crystal  space group  method  remark  formation energy [eV/atom]
NbTiN2  No. 166  PBEsol  -  -1.60
Sn3Pb2MgTe5Se  No. 8  PBEsol  -  -0.41
MnAuCu  I4mm  PBEsol  -  0.01
TaAlSe4  No. 10  rev-vdW-DF2  -  -0.72
Zn2Ag5  No. 139  HSE06  -  -0.02
InCdKCl6  No. 149  PBEsol  -  -1.36
Nb2LiKS6  No. 146  LDA  -  -1.31
SnZnS  No. 156  LDA  -  -0.30
BiBaK  No. 216  PBEsol  -  -0.69
CuPt2Sc  No. 123  WC  -  -0.92
Pt15Fe4Mn  No. 123  PBEsol  -  -0.21
In4Al2Sr3  No. 12  PBEsol  -  -0.39
FeCs3O4  No. 139  PBEsol  -  -1.26
FeOsSrS6  No. 162  PBEsol  -  -0.56
In4Al2N5P  P3m1  LDA  doubtful: it includes the strain energy of another functional's geometry  -0.46
Ga5FeLa  No. 123  PBEsol  not the ground state; doubtful  -0.39
Ir4CrV3Ta8  No. 221  OFR2  doubtful: it includes the strain energy of another functional's geometry  -0.36
Rh2SiAs  Pmc21  r²SCAN  -  -0.71
Pt3Co7Fe2  No. 8  PBEsol  -  -0.01
BiAuPd5  No. 123  PET-MAD-S 1.6 (machine-learned potential)  -  -0.12
AlB3NP3  No. 6  BEEF-vdW  -  -0.12
Li4H16PN3C4O12  No. 1  r²SCAN+D3(BJ)  -  -0.78
TiAs2O6F2  No. 164  r²SCAN+D3(BJ)  -  -2.06
Mo2TaS4  No. 12  HSE06  doubtful: it includes the strain energy of another functional's geometry  -0.79